compound  space group  system  method  remark  result
CdAs2  I4122  -0.8% biaxial strain in the (100) plane  DFT (PBEsol)  -  E_strain 0.543 meV/atom; average in-plane stress (σxx + σyy)/2 (tensile > 0) -0.415 GPa
ScAgV2O7  C2  [100] axis strained by -2.4%, remaining dimensions unchanged  DFT (PBEsol)  -  E_strain 3.944 meV/atom; uniaxial stress (+ tensile, − compressive) -3.445 GPa
Ga8Te3Se5  P3m1  +1.5% biaxial strain in the (0001) plane  PET-MAD-S 1.6+D3(BJ) (machine-learned potential)  -  E_strain 3.765 meV/atom; average in-plane stress (σxx + σyy)/2 (tensile > 0) 1.477 GPa
β-cristobalite SiO2  I-42d  +4.5% shear strain between [100] and [001]  CHGNet 0.3.0 (machine-learned potential)  -  E_strain 1.731 meV/atom; stress in shear 0.947 GPa
La2Pd4Pt2Al  C2/m  [001] axis strained by +3.6%, remaining dimensions unchanged  CHGNet 0.3.0 (machine-learned potential)  -  E_strain 10.58 meV/atom; uniaxial stress (+ tensile, − compressive) 4.677 GPa
ilmenite-type CuVO3  R-3  +1.5% [0001] uniaxial strain  BLYP  -  E_strain -0.235 meV/atom; uniaxial stress (+ tensile, − compressive) 1.847 GPa
Ba4NiAgO8  Cmmm  -1% uniaxial strain along [100]  PET-OMat-S (machine-learned potential)  -  E_strain 0.563 meV/atom; uniaxial stress (+ tensile, − compressive) -1.166 GPa
Pb4Sn3Te7  R3m  (0001) in-plane biaxial strain of -3.6%  DFT (PBEsol)  -  E_strain 16.67 meV/atom; average in-plane stress (σxx + σyy)/2 (tensile > 0) -2.226 GPa
BaCaMnCoO5  I4/mmm  -1% [001] uniaxial strain  DFT (PBEsol)  doubtful  E_strain 0.549 meV/atom; uniaxial stress (+ tensile, − compressive) -1.431 GPa
MgCd3Se3Te  Pmm2  (001) in-plane biaxial strain of -0.5%  r2SCAN meta-GGA  -  E_strain 0.568 meV/atom; average in-plane stress (σxx + σyy)/2 (tensile > 0) -0.599 GPa
HgIn4Sb4Se  R3m  +1.6% [11-20] uniaxial strain  PET-OMat-S (machine-learned potential)  -  E_strain 1.202 meV/atom; uniaxial stress (+ tensile, − compressive) 0.684 GPa
C11H7N  P2_1  (001) in-plane biaxial strain of +2.25%  PET-MAD-S 1.6+D3(BJ) (machine-learned potential)  -  E_strain 0.493 meV/atom; average in-plane stress (σxx + σyy)/2 (tensile > 0) 0.325 GPa
beta-HgS  F-43m  -1.2% uniaxial strain along [111]  r²SCAN-L  -  E_strain 0.647 meV/atom; uniaxial stress (+ tensile, − compressive) -0.612 GPa
Sb4Te3  R-3m  under biaxial strain of -2.25% in the (0001) plane, other dimensions fixed  r²SCAN+D3(BJ)  -  E_strain 11.39 meV/atom; average in-plane stress (σxx + σyy)/2 (tensile > 0) -2.616 GPa
Sc5AlGaN7  R3m  (0001) in-plane biaxial strain of -1%  r2SCAN meta-GGA  -  E_strain 3.841 meV/atom; average in-plane stress (σxx + σyy)/2 (tensile > 0) -5.496 GPa
Pd2Co3Pt2Ni  I-4m2  +1.5% biaxial strain in the (100) plane  PET-OMat-S (machine-learned potential)  -  E_strain 4.119 meV/atom; average in-plane stress (σxx + σyy)/2 (tensile > 0) 3.192 GPa